DFT results

We ran SevenNet-0 (machine-learned potential) on orthorhombic HfPtCo₂Ni₂ intermetallic (No. 44) ((1,1) superlattice) and found that its bulk modulus K is 189 GPa. When cubic CdCoNiIn intermetallic (No. 216) is calculated with OFR2 (remark: not the ground state), the net magnetization is 0.28 μB per atom. When tetragonal CoIn₂ intermetallic (No. 140) is calculated with HISS (remark: doubtful), the computed energy gap is 0.00 eV. When TaNi3Al2 (P4/mmm) is calculated with r²SCAN, the V/N is 12.5 Å³ per atom. When orthorhombic Nb₂AgRuIr₂Cu₂ (No. 47) ((2,2) superlattice) is calculated with PBEsol, the E_f is -0.06 eV atom⁻¹. When CaNiPdGeSi (Pma2) (2 + 2 superlattice) is calculated with MS-PBEl, the electronic DOS in a window of about ±0.4 eV centered on the Fermi energy is 0.496 states/eV per atom. When Mn2CoIrPt4 (P4/mmm) (2 + 2 superlattice) is calculated with PBEsol (remark: not the ground state), the computed energy gap is 0.00 eV. We ran LDA on monoclinic LiLa₂AuO₂TeS (No. 6) ((2,2) superlattice) and found that its harmonic mean of the directional hole effective masses is 0.455 mₑ.